Compound & Space group & Case & Method & Remark & Result \\
\hline
reaction Si3H8* → SiH3SiHSiH3* + H* on Si-terminated CoSi2(111) precovered with 6.3 CH2CHCH2 per nm² & - & periodic surface cell of 1.12 square nanometres & rev-vdW-DF2 & the surface itself rearranges; the search may have missed a lower arrangement of the layer; the barrier may be too low, as DFT didn't follow the whole path & stretched Si-H bond length in the TS geometry (bond breaking) 2.21 Å; absolute value of the transition-state imaginary frequency, frozen slab 517 cm⁻¹; Bader charge on the adsorbate in the transition state (net) -0.43 e; ZPE correction to the forward barrier -0.07 eV \\
polar orthorhombic (Pca21) ZrO2 with Ge on 3.12% of the cation sites and uncompensated vacancies on 3.12% of the O sites & - & stress-free, one quasi-random Zr31GeO62 cell & r2SCAN+rVV10 & not checked against measurements & lattice parameter a 5.280 Å; b 5.055 Å; lattice constant c 5.093 Å \\
(CH3)2NNH2* → N(CH3)2* + NH2* on Rh(111) & - & - & non-spin-polarized r2SCAN+rVV10//rev-vdW-DF2 in VASP & the same calculation in rev-vdW-DF2 missed its lab check; these minima needn't be the lowest & E_a (forward, from the last local minimum before the TS) 0.486 eV; E_TS − E(local minimum just after the TS) 1.600 eV \\
Cl on O's site in a stack of amorphous HfO2 between Pt(111) electrodes & - & 2.1 Å from the terminating plane of the electrode at interface 1, local bonding 2 Hf + 1 Pt, density per area 9.9×10¹³ cm⁻² & HSE & one site in one model; includes another atom's leaving its site; includes a wider rearrangement of the stack; another form of the defect shifts it differently; run without spin; only its sign was checked against measurements & change in electron barrier height, ΔΦ_B,n (positive = higher EWF) -0.46 eV \\
Cu(100) bearing 1.0 terrace F per nm² & - & etch step *Cu + *F → CuF(g) (the Cu is an adatom, and takes F from the terrace), in-plane supercell area: 1.01 nm2 & rev-vdW-DF2//r2SCAN+rVV10 & not checked against measurements & ΔE to the separated products 2.74 eV; energy of reaction to the adsorbed products, desorption energy not included 0.06 eV; reaction energy of the product desorption step 2.68 eV \\
monoclinic HfO2 & P21/c, #14 & Fe_Hf defect, q = -1, 5 unpaired spins & HSE & - & distance between Fe and its 7th closest O neighbour 2.46 Å; k_stretch(Fe–O) for the 7th nearest O -2.5 eV/Å² \\
SiOCH model surface of methylated a-SiO2 (2.8 Si-CH3/nm², 1.4 OH/nm²) & - & reaction O-H* + Ru(EtCp)2 → O-Ru(EtCp)* + EtCpH (Ru(EtCp)2 = bis(ethylcyclopentadienyl)ruthenium) at a full inhibitor layer of butyltrihydroxysilane (bound by Si(nBu)(OH)3 → SiC4H11O3* + H*; 2.8 per nm²), less one molecule per cell,, 1.45 nm² periodic slab model & ωB97M-V//r2SCAN+rVV10 & not checked against measurements; one patch of a glass that a learned potential made; the slab may have a lower form & transition-state energy referenced to the reactants at infinite separation 1.97 eV; activation barrier from the adsorbed state 3.00 eV; transition-state energy difference between the inhibited and uninhibited surfaces (inhibited − uninhibited, each at its best site) 0.53 eV; adsorbed-product state energy with respect to the isolated reactants 1.01 eV; reaction energy including product desorption, relative to the separated reactants 1.99 eV \\
amorphous In-Ga-Zn oxide (In:Ga:Zn = 3:2:1) & - & H atom (of a hydroxyl; nearest O at 0.979 and 1.93 Å; its O has In at 2.10 Å (which has 5 O), Zn at 2.17 Å (5 O), In at 2.41 Å (4 O)) at interstitial H (charge -1; as a hydroxyl; nearest metals Zn at 2.3 Å, In at 2.5 Å, Ga at 2.6 Å, In at 2.8 Å and In at 3.4 Å) & r²SCAN & such values missed their lab check, which had only other elements; a learned potential made the glass; it may ionize in a larger cell; metals trap two of the electrons, and in HSE06 such forms are almost never as stable as charge +1 & NQCC C_Q for ²H 0.257 MHz; asymmetry parameter of the nuclear quadrupole interaction 0.01 \\
an adlayer of SiH on Si-terminated Mo3Si(110) & - & 1.35 nm² cell & rev-vdW-DF2 & - & Φ at 0.7 adsorbates per nm² 4.67 eV; average QTAIM (Bader) charge per adsorbate at 0.7 nm⁻² -0.15 e; Φ at 3.0 adsorbates per nm² 4.50 eV; average QTAIM (Bader) charge per adsorbate at 3.0 nm⁻² -0.13 e; Φ at 5.9 adsorbates per nm² 4.36 eV; average QTAIM (Bader) charge per adsorbate at 5.9 nm⁻² -0.09 e \\
Ru occupying Al sites at the (211) twin boundary of θ-CuAl2 & - & one solute per 0.74 nm² of boundary area & r²SCAN & not checked against measurements & Δ(2γ_int) per solute atom in the Rice-Wang model, solute at its most stable site on either fracture surface (negative = embrittling) 0.41 eV; change in work of separation per area, solute in the most favourable surface site on either side of the fracture 0.09 J/m²; surface segregation energy from a substitutional site in bulk CuAl2, solute at its most stable site on either fracture surface (negative if bound) -0.71 eV \\
α-AlF3(01-12) at the hexacoordinated surface site & - & ligand transfer F* + SiHCl(CH3)2 → Cl* + SiHF(CH3)2, which hands Cl to a top Al atom (originally bonded to 6 F), in-plane supercell area: 1.92 nm2 & ωB97M-V//r2SCAN+rVV10 & r2SCAN+rVV10 missed its lab check on barriers; a lower path may exist; the barrier may be largely the molecule's release from another site; the saddle may be that of another motion & activation energy from the adsorbed state 1.17 eV; energy of the TS referenced to the separated reactants 0.07 eV; transition-state energy relative to the adsorbed products 1.69 eV; effective activation energy E_a,eff (largest uphill climb from any state to a later one, desorption included) 1.55 eV \\
bixbyite In2O3 & Ia-3, #206 & O_i–Si_In pair, charge 0, spin 1/2, on the In site with 6 O at a mean 2.19 Å, about C1 symmetry, nucleus: In with 6 O at 2.09 to 2.29 Å, 2.25 Å from the atom with the most spin & r2SCAN on HSE06 geometries & this charge is never the stable one; the isotropic part lacks core polarization & indium-115 isotropic HFC constant -68.7 MHz; b(¹¹⁵In) (A∥ = a + 2b) -2.22 MHz \\
clean Si0.25Ge0.75(001)-2×1, strained to the lattice of Si (−3.0%) & - & reaction BH3(g) → BH2* + H* (dissociative adsorption) at the two atoms of one dimer (bare Si and bare Si), 2.36 nm² cell & HSE06-D3(BJ)//r2SCAN+rVV10 & not checked against measurements; one random arrangement of the alloy & E_ads before reaction (negative = bound) -2.06 eV; reaction energy from separated reactants to product -1.99 eV \\
gaseous Sb(SH)⁻ & - & anion of: (sulfanyl)antimony & ωB97M-V//ωB97X-D3(BJ) & - & spin multiplicity of the ground state 2 \\
wurtzite AlN doped with 8.33% Y on the cation sites & - & (0001) layer biaxially strained by -1%, one Al44Y4N48 quasirandom cell, no configurational averaging & DFT-LDA & the same calculation in r2SCAN+rVV10 missed its lab check & ε_xx^∞ (x ⊥ c) 4.75; electronic contribution-only relative permittivity ε_∞,33, 3 ∥ c 4.95 \\
stack of amorphous SiO2 on rutile SnO2(101) & - & interface (2) & HSE & one small model of the interface; this method missed its lab check & valence band offset (VBM of rutile SnO2 less that of amorphous SiO2) 0.35 eV; conduction band offset (CBM of amorphous SiO2 less that of rutile SnO2) 4.26 eV \\
pristine TiN (100) facet & - & surface N atom (bonded to 5 Ti, and to Al of the adsorbate; 0.2 Å above the adsorbate-free surface's top heavy atom) beside intact adsorbed AlCl3, surface coverage 0.86 nm⁻² & r2SCAN ΔSCF on r2SCAN+rVV10 geometries & its lab check passed, but had no case like this & N 1s core-level binding energy (CLBE, Fermi-level reference, aligned to one measured peak) 397.35 eV; N 1s CLS relative to the substrate component 0.13 eV; initial-state contribution to the N 1s core-level shift relative to the substrate peak -0.05 eV; final-state (screening) contribution to the N 1s binding energy shift from the substrate line 0.18 eV \\
amorphous InGaZnO4 of low density (5.24 g/cm³) & - & O atom (bonded to 1 In and 2 Ga; 3.46 Å from the defect) at interstitial H (charge +1; as a hydroxyl; nearest metals Ga at 2.5 Å, Zn at 2.7 Å, In at 2.9 Å, Ga at 3.0 Å and In at 3.0 Å) & LAK on r2SCAN geometries & such values missed their lab check; a learned potential made the glass & ¹⁷O quadrupolar coupling constant C_Q 5.17 MHz \\
Si0.5Ge0.5(100)-2×1 with one H saturating the dangling bond of each dimer atom & - & etch step (*Ge)(*GeH)(*Si)Si(OH) + H2O(g) + H2O(g) → (*GeH)(*Si)Si(OH)2 + *GeH + H2O(g) (H2O breaking the Si-Ge back bond, with a second H2O as the proton's relay), reacting Si initially bonded to O (1.66 Å), Si (2.36 Å), Ge (2.40 Å) and Ge (2.47 Å), breaking the 2.40 Å bond, cell area 1.22 nm² & transition-state theory on rev-vdW-DF2//r2SCAN+rVV10 & r2SCAN+rVV10 missed its lab check on barriers; one random arrangement of the alloy & log10 of the forward rate constant (s⁻¹) at 25 °C, starting from the adsorbed reactant -11.5; log10 of the forward rate constant (s⁻¹) at 250 °C, starting from the adsorbed reactant -2.0; log10 of the forward rate constant (s⁻¹) at 600 °C, starting from the adsorbed reactant 3.0 \\
Al(hfac) adsorbed on Ru(0001) & - & hfac: hexafluoroacetylacetonate & RPBE//rev-vdW-DF2 & the same calculation in rev-vdW-DF2 missed its lab check & formation energy w.r.t. Al(s) + H2O(g) + CH4(g) + HF(g) + H2(g) 9.73 eV \\
diamond-cubic Ge & Fd-3m, #227 & O_Ge defect, N↑ − N↓ equivalent to 0 μB at q = 0 and 1 μB at q = -1 & HISS & it has rearranged away from the named sites; such values missed their lab check & Franck–Condon shift d_FC in charge state 0, from the geometry of charge state -1 0.12 eV; mean number of phonons emitted (Huang–Rhys factor) on relaxing in charge state 0 from the charge -1 geometry 10; effective phonon energy at charge 0, 0/-1 configuration coordinate 12 meV; Franck–Condon shift d_FC in charge state -1, from the geometry of charge state 0 0.12 eV; mean number of phonons emitted (Huang–Rhys factor) on relaxing in charge state -1 from the charge 0 geometry 11; effective phonon energy at charge -1, 0/-1 configuration coordinate 12 meV \\
CsHg2 & Imma, #74 & r2SCAN-relaxed structure, a < b < c & HSE & - & ⟨v_F⟩ 5.09 ×10⁵ m/s \\
amorphous mixed oxide of indium, gallium and zinc in the atomic proportions 1:4:1 & - & O atom (bonded to 2 In and 1 Ga; 2.87 Å from the defect) at interstitial H (charge -1; as a hydroxyl; nearest metals Ga at 2.6 Å, In at 2.7 Å, In at 2.8 Å, In at 2.9 Å and Zn at 2.9 Å) & HSE06 on r2SCAN geometries & such values missed their lab check; a learned potential made the glass; metals trap two of the electrons, and in HSE06 such forms are almost never as stable as charge +1; includes a lasting rearrangement of the glass & ¹⁷O quadrupolar coupling constant C_Q 5.08 MHz \\
the reaction HCl* + O* → OH* + Cl* on Al-terminated Al3Ta(110) & - & - & r2SCAN+rVV10//rev-vdW-DF2 & the same calculation in rev-vdW-DF2 missed its lab check; no saddle, as the path falls straight to the products; the top lies below the separated reactants or products & E_max(proposed path) − ΣE(separately adsorbed reactants) -0.20 eV \\